Calculated properties

AsBa2PZn in #46 by HSE06 => avg. distance from P to its 2 NNs 2.515 Å
As3Ba3In2P in #5 by r²SCAN => avg. distance from P to its 2 NNs 2.594 Å, avg. distance from As to its 2 NNs 2.703 Å
MgAs2P2 in P21/c by HSE06 => avg. distance from P to its 2 NNs 2.276 Å, avg. distance from As to its 2 NNs 2.307 Å
Cs3KAu2AsP in Pm by r²SCAN => avg. distance from P to its 2 NNs 2.389 Å, avg. distance from As to its 2 NNs 2.510 Å
ordered MgSiAs0.5P1.5 in #5 by r²SCAN => avg. distance from P to its 2 NNs 2.253 Å, avg. distance from As to its 2 NNs 2.348 Å
ordered Cs2SiAs0.5P1.5 in #8 by r²SCAN => avg. distance from P to its 2 NNs 2.281 Å, avg. distance from As to its 2 NNs 2.395 Å